Relaxed structures from a DFT study of a C vacancy near the interface of SiO2 on the polar faces of 4H-SiC (model 3)

They can include metastable forms and reference structures, such as a clean host or a free molecule. Learned potentials proposed many of the starting structures, and made any amorphous part.

A periodic cell (C90H8O62Si119, net moment 2 μB), relaxed in r2SCAN:
279
Lattice="11.0972 0 0 -0.4268 11.089 0 -0.2774 0.1456 26.3739" pbc="T T T"
C 4.111 4.51 0.59
C 3.246 7.495 0.58
C 0.014 0.068 0.737
C 8.013 0.824 0.68
C 5.017 1.537 0.681
C 1.944 2.197 0.74
C 10.116 3.035 0.715
C 7.123 3.796 0.657
C 1.135 5.237 0.731
C 5.478 9.656 0.684
C 9.269 6.002 0.797
C 6.291 6.73 0.758
C 0.299 8.191 0.778
C 2.385 10.42 0.817
C 8.441 9.036 0.934
Si 3.705 2.762 1.216
Si 9.757 1.286 1.263
Si 6.727 2.063 1.287
Si 0.714 3.512 1.322
Si 8.835 4.266 1.31
Si 5.837 4.997 1.293
Si 2.849 5.748 1.253
Si 4.984 7.95 1.294
Si 4.155 10.892 1.253
Si -0.125 6.472 1.359
Si 7.994 7.231 1.369
Si 2.003 8.668 1.361
Si 10.204 9.467 1.408
Si 7.057 10.297 1.524
Si 1.607 0.555 1.606
C 3.725 2.758 3.147
C 9.753 1.304 3.186
C 6.738 2.028 3.169
C 0.751 3.506 3.216
C 8.854 4.243 3.203
C 5.855 4.974 3.184
C 2.873 5.721 3.165
C -0.105 6.464 3.243
C 8.009 7.218 3.24
C 4.975 7.909 3.187
C 2.032 8.66 3.246
C 4.153 10.872 3.161
C 10.191 9.423 3.28
C 1.619 0.544 3.397
Si 6.352 0.232 3.671
Si 8.447 2.513 3.817
Si 5.439 3.243 3.804
Si 2.459 3.997 3.814
Si 10.566 4.738 3.849
Si 7.57 5.469 3.835
Si 4.569 6.194 3.823
Si 3.735 9.156 3.84
Si 3.355 1.044 3.866
Si 0.327 1.804 3.896
Si 1.606 6.939 3.86
Si 9.722 7.7 3.879
Si 6.675 8.386 3.869
Si 0.778 9.887 3.938
Si 8.939 10.684 3.88
C 6.35 0.247 5.636
C 8.455 2.503 5.715
C 5.455 3.237 5.702
C 2.472 3.989 5.72
C 10.581 4.732 5.744
C 7.585 5.461 5.728
C 4.591 6.199 5.72
C 3.748 9.155 5.735
C 3.349 1.032 5.751
C 0.337 1.782 5.775
C 1.618 6.941 5.754
C 9.727 7.688 5.767
C 6.726 8.402 5.753
C 0.776 9.893 5.809
C 8.895 10.641 5.768
Si 6.744 1.992 6.299
Si 8.875 4.231 6.347
Si 5.874 4.967 6.34
Si 7.178 10.128 6.345
Si 4.202 10.873 6.332
Si 1.629 0.545 6.394
Si 9.731 1.281 6.377
Si 3.755 2.761 6.355
Si 0.769 3.507 6.377
Si 2.893 5.708 6.367
Si -0.087 6.456 6.382
Si 8.018 7.181 6.367
Si 5.016 7.917 6.368
Si 2.052 8.658 6.4
Si 10.163 9.405 6.41
C 6.734 1.994 8.196
C 3.747 2.76 8.238
C 8.884 4.235 8.229
C 5.873 4.97 8.226
C 8.026 7.189 8.249
C 7.172 10.127 8.239
C 4.188 10.879 8.229
C 1.621 0.544 8.287
C 9.731 1.271 8.252
C 0.774 3.504 8.267
C 2.893 5.712 8.259
C -0.079 6.464 8.274
C 5.019 7.919 8.254
C 2.049 8.663 8.289
C 10.16 9.408 8.299
Si 8.021 0.768 8.848
Si 7.167 3.734 8.817
Si 5.019 1.522 8.85
Si 2.054 2.273 8.91
Si 10.159 2.994 8.87
Si 4.164 4.476 8.88
Si 1.192 5.229 8.909
Si 9.311 5.967 8.878
Si 6.319 6.698 8.862
Si 3.317 7.426 8.918
Si 0.343 8.185 8.942
Si 8.456 8.904 8.913
Si 5.461 9.645 8.87
Si 2.478 10.392 8.898
Si -0.52 11.136 8.923
C 8.014 0.76 10.723
C 5.007 1.524 10.739
C 10.16 2.984 10.749
C 7.171 3.741 10.685
C 6.328 6.704 10.741
C 2.056 2.28 10.819
C 4.156 4.48 10.774
C 1.187 5.233 10.809
C 9.328 5.973 10.763
C 3.309 7.423 10.828
C 8.466 8.896 10.829
C 5.455 9.64 10.758
C 2.47 10.398 10.797
C -0.528 11.145 10.835
C 0.348 8.201 10.862
Si 6.733 2.01 11.275
Si 8.889 4.236 11.306
Si 5.885 4.974 11.302
Si 1.619 0.551 11.432
Si 9.678 1.284 11.42
Si 0.75 3.508 11.409
Si 8.033 7.15 11.434
Si 5.035 7.91 11.386
Si 7.165 10.13 11.383
Si 4.185 10.883 11.382
Si 3.773 2.769 11.458
Si 2.883 5.693 11.472
Si -0.076 6.47 11.462
Si 2.062 8.69 11.486
Si 10.16 9.43 11.512
C 6.726 1.994 13.086
C 8.915 4.25 13.129
C 5.867 4.983 13.12
C 1.618 0.585 13.317
C 9.624 1.296 13.347
C 0.72 3.515 13.29
C 5.04 7.88 13.262
C 7.151 10.109 13.26
C 4.203 10.882 13.267
C 3.803 2.778 13.441
C 2.877 5.674 13.435
C -0.052 6.484 13.383
C 8.037 7.107 13.363
C 2.092 8.72 13.423
C 10.165 9.458 13.478
Si 6.334 0.333 13.77
Si 0.25 1.792 13.838
Si 6.751 8.351 13.845
Si 3.372 1.022 13.912
Si 8.294 2.65 13.856
Si 5.658 3.296 13.886
Si 10.522 4.756 13.886
Si 7.546 5.262 13.88
Si 4.645 6.137 13.863
Si 2.399 3.912 14.039
Si 1.661 6.994 14.033
Si 9.726 7.681 14.017
Si 3.866 9.161 13.958
Si 8.788 10.66 13.999
Si 0.818 9.991 14.066
C 7.173 3.723 15.107
O 6.458 0.563 15.387
O 3.436 0.845 15.536
O 0.101 1.864 15.452
O 10.216 4.824 15.518
O 4.868 5.942 15.477
H 9.712 7.648 15.5
O 6.712 8.258 15.472
O 4.233 9.151 15.592
O 8.466 10.687 15.636
O 2.06 3.635 15.674
O 1.78 7.199 15.67
O 1.028 10.242 15.712
H 7.178 3.717 16.192
Si 1.022 2.646 16.52
Si 5.554 8.755 16.493
Si 7.118 11.112 16.457
Si 2.413 0.167 16.591
Si 10.518 4.88 17.105
Si 4.717 6.055 17.074
Si 1.87 6.756 17.225
O 1.715 1.444 17.335
O 6.304 9.959 17.281
O 7.919 1.204 17.478
O 0.011 3.426 17.513
O 0.595 5.872 17.5
O 3.182 5.87 17.485
O 5.207 7.545 17.508
O 5.524 4.883 17.814
O 2.744 10.533 17.808
O 9.329 5.488 18.029
O 1.838 7.857 18.41
Si 7.606 1.68 18.971
O 7.04 3.191 19.011
Si 5.733 4.119 19.22
Si 9.628 6.274 19.446
O 10.517 7.649 19.417
Si 2.59 10.54 19.421
O 4.471 3.19 19.634
O 6.534 0.694 19.698
Si 0.918 8.225 19.708
O 8.995 1.642 19.806
O 1.163 9.837 19.822
O 3.84 9.63 19.929
O 3.064 0.952 20.049
O 8.179 6.692 20.006
O 5.997 5.225 20.369
O 10.411 5.18 20.371
O 5.883 7.883 20.518
Si 3.839 2.193 20.757
Si 6.783 6.571 20.802
Si 4.783 8.947 21.052
O 1.367 7.633 21.159
Si 6.272 0.618 21.311
Si 9.036 1.724 21.414
O 5.009 1.55 21.677
O 2.906 3.061 21.744
Si 10.351 4.525 21.846
O 5.588 10.174 21.764
O 9.404 3.218 21.873
O 10.089 0.665 22.02
O 7.583 1.274 22
O 2.796 5.711 22.091
O 3.818 8.142 22.058
Si 2.469 7.288 22.296
O 7.132 6.431 22.383
O 0.69 4.162 22.461
Si 2.294 4.266 22.624
O 9.665 5.626 22.796
O 8.701 9.657 23.333
Si 8.27 6.041 23.454
Si 9.469 11.078 23.467
O 2 7.613 23.851
O -0.149 11.032 24.11
O 2.713 4.197 24.203
O 8.64 7.313 24.375
O 9.017 0.869 24.488
O 7.798 4.909 24.478
O 6.392 8.609 24.503
Si 7.997 8.767 24.488
O 5.29 4.187 24.586
O 7.103 2.434 24.671
O 3.926 9.145 24.701
O 5.95 11.108 24.673
O 4.062 6.433 24.752
Si 3.145 7.754 25.047
Si 3.917 4.848 25.098
Si 7.572 1.002 25.208
Si 6.76 3.9 25.18
Si 5.364 9.686 25.203
Si 0.802 0.403 25.556
O 1.351 1.973 25.694
O 1.713 10.544 25.77
O 8.347 9.513 25.885
H 4.749 1.668 25.955
H 9.876 3.202 25.99
H 0.804 5.378 26.006
H 6.048 6.873 26.037
H 9.022 6.164 26.083
H 0.025 8.344 26.054

A periodic cell (C90H8O62Si119, charge +2), relaxed in r2SCAN:
279
Lattice="11.0972 0 0 -0.4268 11.089 0 -0.2774 0.1456 26.3739" pbc="T T T"
Si 10.214 9.465 0.546
C 0.12 0.132 0.594
C 4.168 4.521 0.612
C 3.359 7.498 0.58
C 0.42 8.152 0.631
C 8.104 0.8 0.664
C 5.069 1.54 0.692
C 2.013 2.227 0.73
C 10.156 3.059 0.722
C 7.162 3.789 0.684
C 1.182 5.251 0.742
C 9.301 6.039 0.83
C 6.417 6.78 0.826
C 5.667 9.664 0.769
C 2.483 10.429 0.774
Si 9.836 1.289 1.223
Si 3.754 2.775 1.235
Si 6.769 2.048 1.287
Si 0.757 3.526 1.323
Si 8.862 4.281 1.322
Si 5.89 5.011 1.316
Si 2.9 5.754 1.253
Si -0.083 6.493 1.347
Si 5.07 7.957 1.314
Si 2.068 8.667 1.294
Si 4.25 10.901 1.27
Si 1.662 0.549 1.54
Si 8.105 7.263 1.544
Si 7.32 10.25 1.48
C 8.87 9.125 1.744
C 9.709 1.25 3.167
C 6.728 2.004 3.182
C 3.698 2.733 3.161
C 0.727 3.488 3.218
C 8.842 4.22 3.22
C 5.827 4.942 3.209
C 2.859 5.721 3.172
C -0.138 6.468 3.244
C 4.972 7.93 3.213
C 1.981 8.655 3.193
C 9.731 9.298 3.171
C 4.167 10.859 3.18
C 1.566 0.511 3.338
C 7.943 7.097 3.374
Si 6.259 0.319 3.848
Si 8.43 2.499 3.838
Si 5.397 3.222 3.829
Si 2.434 3.983 3.83
Si 0.651 9.851 3.809
Si 3.304 1.02 3.872
Si 0.299 1.78 3.893
Si 10.549 4.726 3.865
Si 7.523 5.369 3.911
Si 4.54 6.161 3.856
Si 1.572 6.931 3.86
Si 3.682 9.159 3.861
Si 8.86 10.699 3.946
Si 9.639 7.612 3.963
Si 6.613 8.171 3.997
C 6.274 0.258 5.722
C 3.281 1.01 5.749
C 8.409 2.488 5.73
C 5.406 3.219 5.72
C 2.43 3.975 5.728
C 4.552 6.187 5.74
C 3.683 9.148 5.744
C 0.667 9.863 5.721
C 0.284 1.766 5.766
C 10.54 4.718 5.756
C 7.535 5.421 5.782
C 1.573 6.925 5.75
C 9.679 7.655 5.815
C 6.675 8.398 5.792
C 8.813 10.643 5.78
Si 1.556 0.516 6.381
Si 9.682 1.285 6.409
Si 6.697 2.003 6.36
Si 3.699 2.741 6.376
Si 0.727 3.491 6.394
Si 8.839 4.211 6.39
Si 5.821 4.943 6.388
Si 2.844 5.693 6.389
Si -0.121 6.43 6.42
Si 7.981 7.143 6.425
Si 4.934 7.906 6.41
Si 1.972 8.645 6.388
Si 10.095 9.378 6.427
Si 7.11 10.131 6.409
Si 4.119 10.864 6.383
C 6.685 1.989 8.23
C 3.693 2.742 8.248
C 1.56 0.518 8.273
C 9.681 1.258 8.267
C 0.724 3.485 8.275
C 8.839 4.218 8.256
C 5.817 4.954 8.255
C 2.84 5.698 8.27
C -0.126 6.446 8.294
C 7.969 7.172 8.28
C 4.962 7.908 8.273
C 1.982 8.656 8.277
C 10.1 9.397 8.302
C 7.117 10.115 8.268
C 4.125 10.867 8.254
Si 7.972 0.76 8.883
Si 4.964 1.511 8.882
Si 2 2.25 8.924
Si 10.114 2.979 8.902
Si 7.119 3.726 8.857
Si 4.107 4.46 8.908
Si 1.143 5.209 8.937
Si 9.265 5.948 8.914
Si 6.26 6.681 8.898
Si 3.252 7.415 8.935
Si 8.404 8.888 8.947
Si 5.4 9.634 8.904
Si 2.413 10.376 8.918
Si 10.524 11.121 8.946
Si 0.287 8.171 8.962
C 7.964 0.747 10.743
C 7.123 3.73 10.71
C 4.955 1.512 10.756
C 2.003 2.261 10.826
C 10.11 2.969 10.77
C 4.102 4.465 10.79
C 1.136 5.217 10.825
C 9.278 5.959 10.786
C 6.273 6.691 10.762
C 3.252 7.413 10.835
C 8.415 8.882 10.845
C 5.401 9.628 10.774
C 2.412 10.384 10.806
C 10.516 11.13 10.846
C 0.294 8.188 10.872
Si 6.681 1.998 11.301
Si 8.841 4.221 11.338
Si 5.832 4.96 11.328
Si 9.629 1.27 11.449
Si 0.701 3.491 11.434
Si 4.978 7.898 11.41
Si 7.114 10.115 11.405
Si 4.127 10.869 11.401
Si 1.565 0.536 11.455
Si 3.719 2.755 11.482
Si 2.831 5.68 11.497
Si -0.124 6.456 11.489
Si 7.981 7.135 11.464
Si 2.007 8.678 11.509
Si 10.11 9.416 11.538
C 6.676 1.98 13.104
C 5.817 4.968 13.138
C 8.868 4.236 13.154
C 1.565 0.573 13.332
C 0.671 3.502 13.306
C 4.986 7.867 13.275
C 7.099 10.092 13.268
C 4.145 10.866 13.274
C 9.574 1.281 13.366
C 3.752 2.765 13.45
C 2.828 5.662 13.446
C -0.099 6.473 13.402
C 7.987 7.093 13.383
C 2.041 8.708 13.435
C 10.116 9.444 13.493
Si 6.278 0.313 13.776
Si 3.321 1.011 13.927
Si 0.2 1.781 13.866
Si 8.243 2.635 13.881
Si 5.607 3.281 13.907
Si 10.477 4.745 13.914
Si 7.495 5.246 13.905
Si 4.596 6.124 13.882
Si 6.697 8.338 13.865
Si 9.677 7.668 14.04
Si 3.813 9.148 13.978
Si 8.736 10.644 14.015
Si 2.351 3.899 14.058
Si 1.618 6.984 14.058
Si 0.771 9.979 14.091
C 7.12 3.708 15.125
O 6.383 0.522 15.387
O 3.39 0.845 15.545
O 0.051 1.862 15.476
O 10.175 4.821 15.54
O 4.829 5.93 15.487
H 9.662 7.639 15.522
O 6.656 8.248 15.487
O 4.181 9.14 15.605
O 8.407 10.661 15.642
O 2.018 3.623 15.686
O 1.768 7.195 15.687
O 0.995 10.232 15.731
H 7.126 3.702 16.21
Si 0.982 2.639 16.544
Si 5.499 8.743 16.514
Si 7.054 11.091 16.454
Si 2.38 0.163 16.611
Si 10.494 4.891 17.128
Si 4.684 6.034 17.087
Si 1.86 6.753 17.247
O 6.253 9.948 17.299
O 7.839 1.23 17.415
O 1.673 1.434 17.353
O -0.012 3.438 17.537
O 3.151 5.831 17.495
O 0.563 5.897 17.508
O 5.154 7.531 17.522
O 5.517 4.869 17.807
O 2.741 10.547 17.819
O 9.317 5.509 18.06
O 1.864 7.851 18.436
Si 7.584 1.675 18.922
O 7.059 3.198 19.021
Si 5.751 4.127 19.22
O 10.545 7.696 19.433
Si 2.614 10.563 19.434
Si 9.668 6.316 19.454
O 6.519 0.697 19.673
O 9.005 1.563 19.689
O 4.495 3.208 19.664
Si 0.95 8.248 19.73
O 1.194 9.857 19.846
O 3.867 9.649 19.928
O 3.106 0.965 20.079
O 8.231 6.72 20.052
O 6.025 5.252 20.346
O 10.5 5.253 20.372
O 5.923 7.914 20.467
Si 3.888 2.2 20.786
Si 6.804 6.598 20.775
Si 4.829 8.966 21.026
O 1.409 7.669 21.195
Si 6.317 0.618 21.289
Si 9.093 1.699 21.284
O 5.077 1.566 21.697
O 9.444 3.2 21.686
O 2.962 3.056 21.797
Si 10.387 4.493 21.785
O 5.632 10.179 21.765
O 10.224 0.744 21.913
O 7.671 1.234 21.944
O 2.829 5.716 22.097
O 3.895 8.139 22.052
Si 2.54 7.301 22.288
O 7.102 6.463 22.374
O 0.714 4.152 22.452
Si 2.316 4.274 22.623
O 9.598 5.446 22.799
O 8.905 9.661 23.026
Si 9.61 11.101 23.32
Si 8.255 6.03 23.403
O 2.163 7.623 23.886
O -0.013 11.176 24.004
O 2.718 4.245 24.22
O 8.825 7.299 24.205
Si 8.383 8.811 24.3
O 9.067 0.74 24.405
O 5.277 3.981 24.644
O 7.66 5.09 24.562
O 7.377 2.526 24.683
O 6.813 8.821 24.701
O 4.211 9.061 24.75
O 5.95 11.219 24.713
O 4.238 6.375 24.777
Si 3.335 7.711 25.04
Si 7.671 1.03 25.143
Si 3.964 4.798 25.099
Si 6.788 3.914 25.198
Si 5.584 9.73 25.25
Si 0.953 0.54 25.439
O 9.193 9.457 25.505
O 1.48 2.098 25.657
O 1.84 10.644 25.721
H 0.319 8.07 25.94
H 4.778 1.667 25.967
H 9.903 3.232 25.996
H 0.841 5.385 26.017
H 8.956 6.255 26.116
H 6.22 6.929 26.107

A periodic cell (C90H8O62Si119), relaxed in r2SCAN:
279
Lattice="11.0972 0 0 -0.4268 11.089 0 -0.2774 0.1456 26.3739" pbc="T T T"
O 9.079 9.018 0.049
C 0.041 0.125 0.641
C 4.14 4.541 0.628
C 3.342 7.494 0.561
C 7.974 0.851 0.701
C 5.002 1.59 0.718
C 10.112 3.072 0.717
C 7.126 3.859 0.671
C 1.16 5.233 0.737
C 0.451 8.136 0.692
C 5.415 9.74 0.723
C 1.978 2.245 0.795
C 6.377 6.838 0.843
C 2.37 10.448 0.781
C 9.261 6.116 0.902
Si 10.339 9.435 1.109
Si 9.734 1.295 1.236
Si 6.705 2.14 1.314
Si 3.716 2.811 1.284
Si 0.715 3.524 1.347
Si 8.836 4.319 1.343
Si 5.867 5.07 1.329
Si 2.876 5.763 1.261
Si 5.022 8.006 1.323
Si 2.094 8.664 1.324
Si 4.098 10.953 1.271
Si -0.081 6.474 1.366
Si 1.6 0.575 1.589
Si 8.004 7.347 1.662
Si 6.777 10.53 1.708
C 7.725 9.334 2.608
C 9.678 1.175 3.142
C 10.298 9.3 3.085
C 6.675 2.142 3.191
C 3.697 2.771 3.189
C 0.724 3.461 3.231
C 8.867 4.156 3.224
C 5.845 4.997 3.214
C 2.889 5.716 3.173
C -0.054 6.405 3.245
C 5.023 7.94 3.211
C 2.096 8.635 3.214
C 4.043 10.914 3.176
C 1.571 0.523 3.374
C 8.06 6.975 3.438
Si 6.185 0.406 3.672
Si 8.952 10.436 3.659
Si 8.423 2.444 3.813
Si 5.392 3.297 3.837
Si 2.433 3.991 3.832
Si 4.578 6.216 3.841
Si 6.783 8.266 3.828
Si 3.279 1.057 3.882
Si 0.263 1.74 3.879
Si 10.563 4.695 3.862
Si 7.578 5.319 3.921
Si 1.633 6.924 3.856
Si 9.774 7.611 3.872
Si 3.759 9.17 3.85
Si 0.81 9.834 3.86
C 6.308 0.255 5.623
C 8.861 10.563 5.622
C 8.434 2.461 5.709
C 5.422 3.232 5.726
C 2.446 3.979 5.731
C 4.584 6.189 5.734
C 6.723 8.394 5.712
C 3.737 9.15 5.738
C 3.308 1.025 5.758
C 0.304 1.749 5.756
C 10.563 4.706 5.754
C 7.564 5.393 5.792
C 1.617 6.925 5.75
C 9.741 7.654 5.758
C 0.754 9.862 5.754
Si 9.698 1.214 6.318
Si 6.716 1.982 6.304
Si 8.014 7.152 6.345
Si 7.157 10.113 6.289
Si 4.173 10.872 6.334
Si 1.595 0.515 6.374
Si 3.724 2.749 6.366
Si 0.744 3.476 6.374
Si 8.863 4.184 6.37
Si 5.85 4.945 6.376
Si 2.883 5.696 6.374
Si -0.086 6.428 6.383
Si 5.012 7.913 6.354
Si 2.037 8.644 6.385
Si 10.141 9.373 6.362
C 9.708 1.228 8.212
C 6.713 1.98 8.197
C 3.724 2.744 8.245
C 8.871 4.202 8.242
C 5.849 4.953 8.25
C 8.011 7.168 8.233
C 5.009 7.906 8.243
C 7.155 10.114 8.2
C 4.167 10.868 8.227
C 1.597 0.519 8.271
C 0.754 3.476 8.263
C 2.876 5.695 8.263
C -0.092 6.441 8.271
C 2.031 8.649 8.277
C 10.14 9.39 8.264
Si 8.002 0.746 8.83
Si 7.148 3.716 8.825
Si 5 1.508 8.851
Si 2.032 2.248 8.905
Si 10.141 2.955 8.858
Si 4.141 4.46 8.891
Si 1.175 5.205 8.908
Si 9.296 5.944 8.871
Si 6.304 6.684 8.86
Si 3.303 7.412 8.909
Si 0.323 8.168 8.925
Si 8.437 8.888 8.887
Si 5.447 9.633 8.854
Si 2.457 10.375 8.89
Si 10.555 11.11 8.905
C 7.997 0.742 10.709
C 4.989 1.51 10.737
C 10.142 2.958 10.74
C 7.154 3.725 10.689
C 6.311 6.69 10.739
C 5.44 9.627 10.747
C 2.037 2.26 10.815
C 4.136 4.464 10.781
C 1.169 5.215 10.808
C 9.311 5.956 10.758
C 3.293 7.41 10.822
C 8.447 8.882 10.812
C 2.451 10.383 10.789
C 10.549 11.125 10.821
C 0.328 8.186 10.851
Si 6.717 1.994 11.269
Si 8.874 4.217 11.3
Si 5.867 4.96 11.301
Si 1.599 0.532 11.425
Si 9.66 1.262 11.411
Si 0.732 3.488 11.403
Si 8.017 7.136 11.427
Si 5.018 7.897 11.382
Si 7.149 10.115 11.373
Si 4.167 10.868 11.373
Si 3.753 2.752 11.457
Si 2.866 5.68 11.473
Si -0.093 6.455 11.456
Si 2.043 8.676 11.477
Si 10.139 9.414 11.502
C 6.711 1.98 13.08
C 8.902 4.236 13.126
C 5.851 4.97 13.119
C 1.597 0.57 13.31
C 9.607 1.281 13.338
C 0.703 3.502 13.285
C 5.022 7.866 13.26
C 7.133 10.097 13.254
C 4.184 10.868 13.257
C 3.786 2.763 13.438
C 2.862 5.663 13.439
C -0.068 6.473 13.379
C 8.02 7.096 13.359
C 2.073 8.708 13.416
C 10.143 9.446 13.475
Si 6.314 0.32 13.762
Si 0.231 1.779 13.833
Si 8.279 2.635 13.85
Si 6.733 8.341 13.842
Si 3.353 1.007 13.904
Si 5.642 3.281 13.881
Si 10.508 4.745 13.885
Si 7.531 5.248 13.876
Si 4.632 6.123 13.87
Si 2.383 3.898 14.035
Si 1.646 6.984 14.033
Si 9.708 7.668 14.012
Si 3.847 9.15 13.95
Si 8.766 10.653 14
Si 0.798 9.977 14.059
C 7.158 3.708 15.103
O 6.425 0.557 15.38
O 0.076 1.859 15.446
O 3.415 0.831 15.528
O 10.206 4.822 15.52
O 4.872 5.923 15.485
H 9.695 7.636 15.496
O 6.694 8.259 15.47
O 4.213 9.15 15.584
O 8.436 10.706 15.638
O 2.044 3.622 15.669
O 1.77 7.198 15.672
O 1.007 10.227 15.707
H 7.163 3.702 16.189
Si 1.003 2.636 16.513
Si 5.534 8.759 16.487
Si 7.085 11.126 16.459
Si 2.392 0.155 16.583
Si 10.515 4.879 17.107
Si 4.71 6.055 17.082
Si 1.868 6.754 17.227
O 1.691 1.431 17.325
O 6.279 9.964 17.279
O 7.851 1.227 17.486
O 0.005 3.424 17.513
O 0.59 5.874 17.502
O 3.172 5.853 17.475
O 5.179 7.554 17.502
O 2.722 10.532 17.808
O 5.521 4.917 17.87
O 9.336 5.481 18.047
O 1.857 7.848 18.422
Si 7.557 1.696 18.987
O 7.027 3.221 19.064
Si 5.735 4.17 19.287
Si 2.572 10.576 19.42
Si 9.634 6.267 19.465
O 10.558 7.618 19.456
O 6.463 0.734 19.715
O 4.464 3.259 19.723
Si 0.951 8.217 19.73
O 8.948 1.607 19.816
O 1.166 9.836 19.835
O 3.837 9.703 19.947
O 3.024 1.002 20.018
O 8.19 6.74 19.985
O 10.346 5.155 20.421
O 6.033 5.286 20.427
O 5.906 7.965 20.412
Si 3.786 2.221 20.783
Si 6.799 6.672 20.788
Si 4.812 8.993 21.02
O 1.423 7.642 21.185
Si 6.217 0.658 21.331
Si 8.996 1.656 21.425
O 4.923 1.536 21.713
O 2.819 3.055 21.773
O 5.608 10.199 21.777
O 9.539 3.08 21.918
Si 10.307 4.497 21.895
O 9.907 0.451 21.995
O 7.504 1.368 22.01
O 3.896 8.121 22.014
O 2.856 5.698 22.082
Si 2.553 7.279 22.289
O 7.141 6.688 22.378
O 0.668 4.293 22.53
Si 2.275 4.297 22.651
O 9.494 5.512 22.834
Si 8.179 6.141 23.483
Si 9.577 11.074 23.525
O 9.319 9.503 23.736
O 2.165 7.595 23.869
O 0.384 0.412 24.005
O 2.68 4.239 24.231
O 8.922 0.629 24.526
O 7.475 5.104 24.462
O 8.703 7.265 24.505
O 6.215 0.217 24.721
O 7.386 2.555 24.69
O 5.199 3.893 24.669
O 4.222 9.007 24.659
O 4.224 6.338 24.763
O 6.821 9.001 24.825
Si 8.414 8.79 24.878
Si 3.339 7.69 25.04
Si 3.93 4.774 25.132
Si 7.531 1.053 25.224
Si 6.725 3.914 25.203
Si 5.477 9.805 25.288
Si 0.897 0.576 25.509
O 1.461 2.11 25.732
O 1.742 10.626 25.717
H 4.711 1.726 25.994
H 9.877 3.251 25.993
H 0.833 5.353 26.012
H 0.261 8.171 25.976
H 6.246 6.981 26.133
H 8.922 6.319 26.191
